{"compound": "SiH3(NEt2) adsorbed on bare NiAl(110)", "system": "coverage 1.08 per nm², intact", "method": "r2SCAN+rVV10", "total Bader charge summed over the adsorbate atoms, net of nuclear charge [e]": -0.40, "adsorbate-induced work function change [eV]": -1.27}
{"compound": "bare TiN(100) slab", "system": "reaction Ru(chd)(CO)3 → C9H7O3Ru* + H* (by C-H scission, on the surface's metal atoms; Ru(chd)(CO)3 = tricarbonyl(1,3-cyclohexadiene)ruthenium) at a full inhibitor layer of acetylacetone (enol) (bound by Hacac → C5H7O2* + ½ H2; 3.4 per nm²), 1.78 nm² supercell, gas pressure 10 Pa", "method": "transition-state theory on optB88-vdW//r2SCAN+rVV10", "remark": "not checked against measurements; from a constrained structure, not a true saddle; its electronic state is in doubt; the final products' energy is unknown; with estimated vibrations", "common logarithm of the net per-site reaction rate in s⁻¹ at 150 °C, competition from other reactions ignored": -55.5, "common logarithm of the net per-site reaction rate in s⁻¹ at 250 °C, competition from other reactions ignored": -45.3, "common logarithm of the net per-site reaction rate in s⁻¹ at 350 °C, competition from other reactions ignored": -38.3}
{"compound": "amorphous Al₃O₃N network", "system": "reaction Al-O + H2O → Al-OH + H-O of one molecule with one Al-O bond, at one 1.72 Å bond picked as typical, with the attacked Al bonded to 3 O and 1 N, and the leaving O to 3 Al at angles of 109° and 144° to the bond, with the molecule beside it, before it reacts", "method": "r2SCAN+rVV10", "remark": "a learned potential made the glass; other bonds change too", "q_Bader(attacked Al) [e]": 2.46, "QTAIM charge of the leaving O atom [e]": -1.66, "Bader charge on the O atom of the molecule [e]": -1.44, "atoms-in-molecules (AIM) net charge of the transferred hydrogen [e]": 0.64}
{"compound": "β-Si₃N₄(0001) with surface densities of 6.0 nm⁻² for NH₂ and 6.0 nm⁻² for NH", "system": "band of the scissor of NH2 bonded to Hf and Si (one mode per cell) at the reacting site after the step N-H* + Hf(NMe2)4 → N-Hf(NMe2)3* + HNMe2, 1.5 nm² per periodic cell", "method": "DFT-PBEsol", "remark": "not checked against measurements; the product may have lower forms; rough, from few k-points", "IR band intensity per simulation cell (sum over both field directions parallel to the surface) [km/mol]": 40}
{"compound": "decomposition of adsorbed CH₂C to adsorbed CH₂ and adsorbed atomic carbon over the Si-terminated (021) surface of C49-phase TiSi₂ (lattice constants a < c < b)", "method": "harmonic transition-state theory on RPBE//rev-vdW-DF2", "log10(k_1/s⁻¹), forward step, T = 200 °C": 1.2, "log10(k_1/s⁻¹), forward step, T = 300 °C": 3.2, "log10(k_1/s⁻¹), forward step, T = 400 °C": 4.7, "lg(k_rev/s⁻¹) at 300 °C, site-normalised, unit coverages": 1.1}
{"compound": "amorphous SiO2 with 4.1 OH per nm²", "system": "reaction [C2H3O2]* + Ta(NMe2)5 → NMe2* + [C2H3O2]Ta(NMe2)4 (Ta(NMe2)5 = pentakis(dimethylamido)tantalum) at a full inhibitor layer of acetic acid (bound by AcOH + OH* → C2H3O2* + H2O; 3.4 per nm²), less one molecule per cell,, 1.45 nm² cell, gas at 10 Pa", "method": "transition-state theory on r2SCAN+rVV10", "remark": "not checked against measurements; an unconfirmed saddle; one patch of a glass that a learned potential made; the separated products may be too high; the slab has a lower form; with estimated vibrations", "common logarithm of the net per-site reaction rate in s⁻¹ at 150 °C, competition from other reactions ignored": -11.1, "common logarithm of the net per-site reaction rate in s⁻¹ at 250 °C, competition from other reactions ignored": -9.5, "common logarithm of the net per-site reaction rate in s⁻¹ at 350 °C, competition from other reactions ignored": -8.5}
{"compound": "rocksalt-structured GaN with substitutional Gd at a cation fraction of 8.33%", "system": "zero pressure, one Ga₄₄Gd₄N₄₈ SQS", "method": "HSE06 on r2SCAN+rVV10 geometries", "remark": "the same calculation in r2SCAN+rVV10 missed its lab check", "energy above the wurtzite phase [meV per formula unit]": 831.6}
{"compound": "bilayer of a-Al₂O₃ on top of a-InGa₃Zn₂O₈", "system": "O atom (bonded to 1 Ga at 1.89 Å, 1 Zn at 1.93 Å and 1 W at 1.97 Å; bonded to the added W; 1.9 Å into the amorphous InGa3Zn2O8 from the interface) at W on Ga's site with added H (charge +3; spin moment 1 μB; 2.7 Å into the amorphous InGa3Zn2O8 from the interface) in a stack", "method": "r2SCAN ΔSCF on HSE06 geometries", "remark": "atoms' shifts narrowly missed their lab check; one small model of the interface; the mean of any spin-split line; includes a wider rearrangement of the stack; a lower structure may be missing", "E_B(O 1s, with defect) − E_B(O 1s, same atom without defect) [eV]": 0.76}
{"compound": "aqueous conversion of [Mn(HPO4)(H2O)5] (octahedral, sextet, ligand bound by 1 phosphoryl O, protonated at phosphoryl O) to [Mn(HPO4)(H2O)4] (trigonal bipyramidal, sextet, ligand bound by 1 phosphoryl O, protonated at phosphoryl O)", "system": "balanced by liquid water; ligand, in any protonation state: phosphate", "method": "ωB97M-V/SMD//B3LYP-D4 with no outer waters", "remark": "not checked against measurements", "change in standard Gibbs free energy at 25 °C [kJ mol⁻¹]": 10.2}
{"compound": "gas-phase ion-pair formation e⁻ + SiF3(OiPr) → SiF3⁻ + OiPr⁺ (rearranged) + e⁻", "method": "B2GP-PLYP-D3(BJ)//ωB97X-D3(BJ)", "remark": "not checked against measurements", "thermochemical reaction threshold ΔE(0 K) [eV]": 8.76}
{"compound": "the gas-phase dissociative ionization e⁻ + InMe(AsH3) → InMe⁺ + AsH3 + 2 e⁻", "method": "ωB97M-V//ωB97X-D3(BJ)", "remark": "not checked against measurements", "thermochemical reaction threshold ΔE(0 K) [eV]": 7.51}
{"compound": "monoclinic hafnium oxide", "space_group": "P2₁/c, no. 14", "system": "Br-for-O substitution (BrO), +1 charge state, on the oxygen site with 3 hafnium neighbors between 2.04 and 2.14 Å", "method": "DFT (r2SCAN)", "remark": "such values missed their lab check", "initial-state O 1s core-level binding-energy shift relative to the perfect crystal (single atom 3.0 Å from the defect center, lower value of the 2 inequivalent sites at that distance) [eV]": 0.10, "initial-state ΔE_B(O 1s) w.r.t. perfect crystal (one atom at r = 3.0 Å from defect center, higher-valued of 2 site types at this r) [eV]": 0.40, "O 1s initial-state CLS (binding-energy scale, perfect-crystal reference) of one atom at a distance of 3.2 Å from the defect centre [eV]": 0.23, "O 1s initial-state CLS (binding-energy scale, perfect-crystal reference) of one atom at a distance of 3.9 Å from the defect centre [eV]": 0.40, "O 1s initial-state CLS (binding-energy scale, perfect-crystal reference) of one atom at a distance of 4.1 Å from the defect centre [eV]": 0.40, "initial-state O 1s core-level binding-energy shift relative to the perfect crystal (single atom 4.4 Å from the defect center, lower value of the 2 inequivalent sites at that distance) [eV]": 0.47}
{"compound": "H loss from HN(CH₃)₂* to give N(CH₃)₂* and H* on the Si-terminated (101̄1) facet of hexagonal-phase MoSi₂", "method": "harmonic transition-state theory on r2SCAN+rVV10//rev-vdW-DF2", "remark": "the same calculation in rev-vdW-DF2 missed its lab check on barriers", "log10(k_1/s⁻¹), forward step, T = 200 °C": 5.0, "log10(k_1/s⁻¹), forward step, T = 300 °C": 6.5, "log10(k_1/s⁻¹), forward step, T = 400 °C": 7.5, "lg(k_rev/s⁻¹) at 300 °C, site-normalised, unit coverages": 2.5, "log10 of the probability of reaction per surface impingement from the gas at 300 °C": -0.1}
{"compound": "aluminum nitride", "system": "vacancy-assisted diffusion of substitutional S on N sites, path: the lowest for long-range travel within one plane, charge +2", "method": "hybrid DFT (HSE06)", "remark": "the pair may not be bound; a rival form or path lies close; not checked against measurements", "lowest principal value of the elastic dipole difference, saddle point minus orientation-averaged ground state (positive = expansive) [eV]": -5.6, "second-largest eigenvalue of the migration dipole tensor P_sad − ⟨P_gs⟩, ground state averaged over its orientations, positive sign for dilation [eV]": 2.7, "max. principal value of the migration dipole tensor, transition state minus orientational average of the ground state (> 0 for expansion) [eV]": 12.7}
{"compound": "pristine NiSi(010) in the Pnma setting with b as the smallest lattice parameter", "system": "surface Si atom (bonded to 4 Ni and Si, and to Si of the adsorbate; 0.1 Å above the adsorbate-free surface's top heavy atom) beside reacted SiF4 (split into F3Si (on Si) and F (on Si)), surface concentration Γ = 0.89 nm⁻²", "method": "r2SCAN on r2SCAN+rVV10 geometries", "remark": "the thin slab distorts; the surface is metastable, as it has a lower form; other products may be lower", "ground-state Bader charge of Si [e]": 0.46, "Bader charge of Si with the core hole (hole charge included) [e]": -0.83}
{"compound": "gaseous TaCl4(OPh)", "system": "name: tetrachloro(phenoxo)tantalum", "method": "ωB97M-V//ωB97X-D3(BJ)", "Ta 5d character of the added electron's orbital in the geometry-optimised anion [%]": 68, "Cl 3p character of the added electron's orbital in the geometry-optimised anion [%]": 24, "fraction of the excess-electron orbital not spanned by the occupied free-atom shells at the anion equilibrium geometry [%]": 7, "r.m.s. radius of the attached electron's orbital in the geometry-optimised anion [Å]": 1.7}